First-principles data

Within r²SCAN+rVV10, BeHgSn2As4 (space group I-42m) is found to have a lattice thermal conductivity along the most conductive direction at 300 K (BTE, r2SCAN) of 6.72 W/mK. MgZn₄Se₅ (space group I4̄, #82) (temperature: 300) was studied in r2SCAN meta-GGA, where its lattice thermal conductivity along the most conductive direction at 300 K (BTE, r2SCAN) equals 13.17 W/mK, its isotopically pure average lattice thermal conductivity at 300 K (r2SCAN, BTE) equals 13.42 W/mK, its 4-phonon to total scattering rate ratio for heat-carrying modes (phonon BTE, r2SCAN, 300 K) equals 13.5 %, its mean free path above which phonons carry half of the heat at 300 K (Boltzmann transport, r²SCAN) equals 213.0 nm, its a-axis lattice thermal conductivity at 300 K (r2SCAN, phonon BTE) equals 13.17 W/mK and its r2SCAN lattice thermal conductivity κL in the b direction at 300 K from the phonon Boltzmann equation equals 13.17 W/mK. MgHgSeS (space group P3m1, #156) (temperature: 300) was studied in r2SCAN meta-GGA, where its lattice thermal conductivity along the most conductive direction at 300 K (BTE, r2SCAN) equals 2.60 W/mK, its isotopically pure average lattice thermal conductivity at 300 K (r2SCAN, BTE) equals 2.09 W/mK, its 4-phonon to total scattering rate ratio for heat-carrying modes (phonon BTE, r2SCAN, 300 K) equals 32.9 %, its mean free path above which phonons carry half of the heat at 300 K (Boltzmann transport, r²SCAN) equals 8.7 nm, its a-axis lattice thermal conductivity at 300 K (r2SCAN, phonon BTE) equals 2.60 W/mK and its r2SCAN lattice thermal conductivity κL in the b direction at 300 K from the phonon Boltzmann equation equals 2.60 W/mK. Within r2SCAN meta-GGA, Zn₂SnGeN₄ (space group Pc, #7) (temperature: 300) is found to have a lattice thermal conductivity along the most conductive direction at 300 K (BTE, r2SCAN) of 47.65 W/mK, an isotopically pure average lattice thermal conductivity at 300 K (r2SCAN, BTE) of 46.48 W/mK, a 4-phonon to total scattering rate ratio for heat-carrying modes (phonon BTE, r2SCAN, 300 K) of 3.9 %, a mean free path above which phonons carry half of the heat at 300 K (Boltzmann transport, r²SCAN) of 415.4 nm, an a-axis lattice thermal conductivity at 300 K (r2SCAN, phonon BTE) of 41.12 W/mK and a r2SCAN lattice thermal conductivity κL in the b direction at 300 K from the phonon Boltzmann equation of 41.92 W/mK. Within r²SCAN+rVV10, 3R-ZrCl2 (space group R3m) is found to have a lattice thermal conductivity along the most conductive direction at 300 K (BTE, r2SCAN) of 37.10 W/mK. Ho₂Pt₂O₇ pyrochlore was studied in r2SCAN meta-GGA, where its lattice thermal conductivity along the most conductive direction at 300 K (BTE, r2SCAN) equals 17.19 W/mK. Ca₃Ga₃N₅ (space group P1̄, #2) was studied in r2SCAN meta-GGA, where its lattice thermal conductivity along the most conductive direction at 300 K (BTE, r2SCAN) equals 4.58 W/mK. Within r2SCAN meta-GGA, AgZn₂GaS₄ (space group I4̄2m, #121) is found to have a lattice thermal conductivity along the most conductive direction at 300 K (BTE, r2SCAN) of 4.96 W/mK. Within r2SCAN meta-GGA, CuCd₂GaTe₄ (space group I4̄2m, #121) is found to have a lattice thermal conductivity along the most conductive direction at 300 K (BTE, r2SCAN) of 4.48 W/mK. antifluorite potassium monoxide was studied in r2SCAN meta-GGA, where its lattice thermal conductivity along the most conductive direction at 300 K (BTE, r2SCAN) equals 3.88 W/mK. calcium pyroniobate (space group P1̄, #2) was studied in r2SCAN meta-GGA, where its lattice thermal conductivity along the most conductive direction at 300 K (BTE, r2SCAN) equals 3.00 W/mK. Ag₂In₂Te₃Se (space group C2, #5) was studied in r²SCAN+rVV10, where its lattice thermal conductivity along the most conductive direction at 300 K (BTE, r2SCAN) equals 1.14 W/mK.